Ca<sub>2</sub>Cu<sub>3</sub>TaO<sub>6</sub> (C2/m, monoclinic), element: Ca
functional: r2SCAN, initial state alone
site-averaged Ca 2p3/2 BE (initial-state approximation): 342.77 eV
range of initial-state Ca 2p3/2 binding energies across sites: 0.00 eV